{"formula": "K/Ta co-substituted Sr3Ti2O7 (Ruddlesden-Popper phase, 1 K replacing Sr and 1 Ta replacing Ti in 2 f.u.)", "case": "lowest arrangement found, stress-free, space group Amm2, the ideal Ruddlesden-Popper cell's axes a ≤ b", "xc": "PBEsol on r2SCAN+rVV10 geometries", "remark": "not checked against measurements", "average potassium Born charge along a [e]": 1.11, "average Born effective charge of K along the b axis [e]": 1.11, "average c-axis Born charge of potassium [e]": 1.41, "average strontium Born charge along a [e]": 2.46, "average Born effective charge of Sr along the b axis [e]": 2.46, "average c-axis Born charge of strontium [e]": 2.64}
{"formula": "perovskite-type KTaO3", "case": "(001) film, biaxial ε∥ = +2%, SG Amm2, pc axes a ≤ b", "xc": "PBEsol on r2SCAN+rVV10 geometries", "remark": "not checked against measurements", "average potassium Born charge along a [e]": 1.17, "average Born effective charge of K along the b axis [e]": 1.17, "average c-axis Born charge of potassium [e]": 1.16, "average tantalum Born charge along a [e]": 7.67, "average Born effective charge of Ta along the b axis [e]": 7.67, "average c-axis Born charge of tantalum [e]": 8.51}